Compound	System	Method	Remark	IR intensity per cell from the dynamic dipole normal to the surface [km/mol]
α-cristobalite SiO$_{2}$(101) with a single-silanol density of 4.9 nm⁻²	band of the O-H stretch of hydrogen-bonded OH bonded to Si (the higher in wavenumber of 2 such; one mode per cell) at the reacting site after the step O-H* + SiMe2(NMe2)2 → O-SiMe(NMe2)2* + CH4, 1.6 nm² per periodic cell	rev-vdW-DF2	not checked against measurements; the product may have lower forms	0.6